Simulation summary

1. Sr2LaIrO6 (space group P21/c): HSE06 calculated VBM–CBM gap 1.07 eV
2. Sc$_2$AuS (scandium gold sulfide) (space group Cmcm): r²SCAN DOS at the Fermi level 0.50 per eV per atom
3. InGaP$_2$S$_8$ (space group P222): r²SCAN+rVV10 ∂E$_g$/∂p 61.0 meV/GPa, calculated dE_g/d ln V -0.62 eV, calculated change in the smallest direct energy gap per unit volumetric strain -0.62 eV, bulk modulus 10.1 GPa
4. CaV$_4$O$_6$ (calcium vanadium oxide) (space group P2$_1$/m): r²SCAN+U shifted to the HSE06 gap n (λ = 589 nm, E at 17° to c) 0.34, b-axis refractive index at 589 nm 0.46, refractive index at 589 nm for light polarized at 33° to a 2.29
5. PbMgMnBr$_6$ (lead magnesium manganese bromide) (space group P$\bar{3}$1c): r²SCAN+U+rVV10 shifted to the HSE06 gap RI (long-wavelength limit) 2.04, high-frequency dielectric constant 4.17, n(589 nm) 2.12, optical birefringence (λ → ∞) 0.001, double refraction for 589 nm light 0.001, reciprocal dispersive power 18
6. Bi$_3$Al$_5$S$_{12}$ (bismuth aluminum sulfide) (space group Ia$\bar{3}$d): r²SCAN with spin–orbit coupling SOC-induced valence-band spin splitting 0.00 meV, valence-band linear Rashba/Dresselhaus spin-splitting coefficient 0.00 eV Å, conduction band spin-splitting energy 0.00 meV, spin-splitting parameter α of the conduction band 0.00 eV Å
7. Nb$_{14}$MoIn intermetallic (space group P4/mmm): r²SCAN occupation n_5p per In atom 2.3, occupied In 5p band center relative to the Fermi level -2.78 eV
8. C$_{18}$H$_{13}$BF$_2$N$_2$O$_3$ (space group P$\bar{1}$): r²SCAN+rVV10 occupation n_2p per O atom 4.4, O 2p-band center vs. VBM (occupied states) -3.66 eV, occupation n_2p per N atom 3.5, N 2p-band center vs. VBM (occupied states) -5.57 eV, occupation n_2p per F atom 5.5, F 2p-band center vs. VBM (occupied states) -4.72 eV
9. C$_7$H$_4$Ag$_3$O$_5$P (space group P2$_1$/c): r²SCAN+rVV10 electron band mass 1.20 m_e
10. GaAlF6 (space group R-3): r²SCAN G 59.1 GPa, tensile modulus 123 GPa, lateral contraction ratio ν 0.04, density 3.94 g/cc, bulk modulus 37.1 GPa, universal anisotropy index (5G_V/G$_R$ + K$_V$/K$_R$ − 6) 2.2
11. Li2Mg2Rh2InGa (space group P-4m2): r²SCAN reflectance (λ = 450 nm) 52 %, reflectance (λ = 550 nm) 60 %, reflectance (λ = 633 nm) 62 %, reflectance (λ = 650 nm) 63 %
12. Rb$_2$LiCmBr$_6$ (space group Fm$\bar{3}$m): r²SCAN+rVV10 shifted to the HSE06 gap lowest photon energy with direct absorption coefficient α$_{dir}$ ≥ 10 μm⁻¹ 6.26 eV, α at 589 nm (direct transitions only) 0.00 per μm, ideal solar cell efficiency for a 0.5 μm thick absorber with direct absorption only 0.0 %
13. Ba$_2$Pt$_6$GaP (barium platinum gallium phosphide) (space group R$\bar{3}$m): r²SCAN real permittivity ε′ at 633 nm 7.0, imaginary permittivity ε″ at 633 nm 17
14. RuAsTe (space group P2$_1$/c): r²SCAN bulk modulus divided by modulus of rigidity 1.48, longitudinal wave speed c$_L$ 5.43 km s⁻¹, speed of sound (transverse waves) 3.24 km s⁻¹, Debye-averaged speed of sound 3.59 km s⁻¹, θ$_{Debye}$ 394 K, lower limit of lattice thermal conductivity 0.90 W/(m K)
15. Ca2PtGe2Si (space group Fmmm): r²SCAN atomic volume 21.6 Å3/atom
16. Hf$_3$ZrCo$_2$ intermetallic (space group Fmm2): r²SCAN V$_{zz}$(Zr) 9.08 ×10²¹ V/m², EFG asymmetry parameter η at the Zr site 0.71, unsigned quadrupole coupling constant (QCC) of Zr 38.6 MHz, highest Zr NQR frequency 10.7 MHz, V$_{zz}$(Co) -2.18 ×10²¹ V/m², EFG asymmetry parameter η at the Co site 0.16